First-principles data

Compound & Symmetry & System & Method & Remark & ΔE_sub [eV] \\
\hline
antifluorite dimagnesium silicide & - & substitutional Pb on the Mg site (Pb(Mg)), substituted fraction x = 1/16 & SCAN+rVV10 & - & 1.46 \\
ZnIn2S2Se2 & P1 & As substituting for Se (site 2 of 2), 1 in 10 & r²SCAN+D4 & doubtful: it includes the strain energy of another functional's geometry & 1.84 \\
Ba3In2P4 & C2/c & Cd substituting for In, 1 in 8 & hybrid DFT (HSE06) & - & 1.25 \\
monoclinic In4TeSe2S & Pm & substitutional Pb on the In site (Pb(In)) (site 4 of 8), substituted fraction x = 1/16 & HSE06+D3(BJ) & - & 1.55 \\
SrZn11 & I41/amd & Ag substituting for Zn (site 3 of 3), 1 in 22 & DFT (PBEsol) & - & -0.01 \\
cubic Ta-Ni compound TaNi5 & F-43m & substitutional Cu on the Ni site (Cu(Ni)) (16-fold site), substituted fraction x = 1/20 & hybrid DFT (HSE06) & doubtful: it includes the strain energy of another functional's geometry & -0.07 \\
Ca2Ir2O7 & I41/amd & S substituting for O (next to 2 Ir), 1 in 28 & r²SCAN+D3(BJ)-ATM & - & 2.65 \\
Ba3Cr2S6 & R-3c & As substituting for S, 1 in 24 & DFT (r2SCAN) & not the ground state & 2.36 \\
triclinic Ga2PAs & P1 & substitutional Al on the Ga site (Al(Ga)) (site 3 of 4), +2% (010) biaxial strain ({110} of the parent cubic lattice), 1 out of 16 replaced & hybrid DFT (HSE06) & doubtful: it includes the strain energy of another functional's geometry & -0.37 \\
Zr3AlC2 MAX phase & P63/mmc & B substituting for C, 1 in 16 & DFT (PBEsol) & - & 1.30 \\
Y2Sc3InN6 & Pmmm & Si substituting for In, 1 in 4 & DFT (PBEsol) & - & -0.90 \\
Hf2Al2Si2C5 & R3m & Cd substituting for Al (3-fold site), 1 in 8 & DFT (PBEsol) & - & 3.85 \\
orthorhombic CuSbSnS4 & Imma & substitutional Ti on the Sn site (Ti(Sn)), substituted fraction x = 1/4 & DFT (PBEsol) & - & -2.94 \\
rhombohedral Ca-Ru-Zn compound Ca2RuZn3 & R-3m & substitutional Zr on the Ca site (Zr(Ca)), substituted fraction x = 1/8 & DFT (r2SCAN) & - & -0.03 \\
tetragonal Rh2Ni2AsP & P4mm & substitutional Co on the As site (Co(As)), substituted fraction x = 1/4 & AM05 & doubtful: it includes the strain energy of another functional's geometry & 2.86 \\
cubic Ti-Pd-Zn compound Ti2PdZn & F-43m & substitutional Sc on the Ti site (Sc(Ti)) (next to 4 Pd and 4 Ti), substituted fraction x = 1/16 & DFT (r2SCAN) & - & 0.01 \\
orthorhombic copper bismuth oxide (CuBiO2) & Immm & substitutional H on the O site (H(O)), substituted fraction x = 1/16 & DFT (r2SCAN) & - & 3.47 \\
dinickel orthosilicate spinel & - & substitutional Mn on the Ni site (Mn(Ni)), substituted fraction x = 1/8 & r²SCAN+rVV10 & - & -1.36 \\
Heusler TiNi2Sn & - & substitutional Ta on the Ti site (Ta(Ti)), substituted fraction x = 1/8 & PET-MAD-S 1.6 (machine-learned potential) & - & 0.94 \\
In4NP2As & Pm & Sn substituting for As, 1 in 4 & r²SCAN+rVV10 & - & 1.75 \\
MnSb2S4 & P-1 & Br substituting for S (site 2 of 4), 1 in 16 & DFT (LDA) & not the ground state; doubtful: it includes the strain energy of another functional's geometry & 0.37 \\
AgGaTe2 & I-42d & Co substituting for Ga, 1 in 8 & DFT (PBEsol) & - & 1.53 \\
GeSi7 & C2/m & Sb substituting for Ge, 1 in 6 & DFT (r2SCAN) & doubtful & 1.16 \\
rhombohedral Ag-Ga-Al compound Ag2GaAl4 & R-3m & substitutional Pb on the Ag site (Pb(Ag)), substituted fraction x = 1/8 & hybrid DFT (HSE06) & - & 1.36 \\